First-principles data

Calculations on HfZrN2 (R-3m) with PBEsol yield an in-plane ρ_0 × λ (⊥ c) of 6.994 10⁻¹⁶ Ω m², a c-axis resistivity–mean free path product of 7.974 10⁻¹⁶ Ω m² and a ΔE (vs. P63/mmc phase) of 25.92 meV/atom. Calculations on orthorhombic ZrTiGe2O8 (Immm) (external pressure of 5 GPa) with rigid-ion Morse (force field) (remark: without LO-TO splitting) yield a highest phonon wavenumber at q = 0 (without LO–TO splitting) of 1036 1/cm. Calculations on tetragonal Mo4WRu3 (P4/mmm) with PBEsol yield a formation energy of 0.23 eV per atom. With HISS+SOC, we obtain for tetragonal AuCu2VSe4 (P-42m) a bulk modulus of 33 GPa. With HISS, we obtain for cubic RbTaF6 (rubidium hexafluorotantalate) (Fm-3m) (+2% strain along the [001] axis, no transverse cell relaxation) a calculated min. direct gap of 9.871 eV. With r2SCAN-L, we obtain for InAg (P63/mmc) a DOS within ~0.2 eV of E_F of 0.451 states/eV per atom and a ⟨v_F⟩ of 10.27 10⁵ m/s. Calculations on orthorhombic La2Ir2Ni (Immm) with PBEsol yield an atomic volume of 20.4 Å^3/atom. With PBEsol, we obtain for orthorhombic Mg3Hf2ZrNi6 (Immm) a bulk modulus of 136 GPa. With LDA, we obtain for cubic Ti3Ge (Pm-3m) (remark: doubtful) a ⟨v_F⟩ of 2.165 10⁵ m/s. Calculations on tetragonal GeSi4 (I-4m2) (external pressure of 1.5 GPa) with SCAN yield a calculated E_gap of 0.70 eV. Measurements on Si0.8Ge0.2 (alloy, amorphous) find an optical gap of 1.62 eV (film, hydrogenated (a-Si1-xGex:H), glow discharge). Calculations on C15 TaV2 (Fd-3m) (-1% strain applied along the [110] axis) with r2SCAN yield a DOS within ~0.2 eV of E_F of 1.539 states/eV per atom, a strain energy of 0.178 meV/atom and a σ_uniaxial (tensile > 0) of -0.761 GPa. With r2SCAN, we obtain for Au6TeSe6 (R-3m) (remark: without LO-TO splitting) a highest phonon wavenumber at q = 0 (without LO–TO splitting) of 210 1/cm.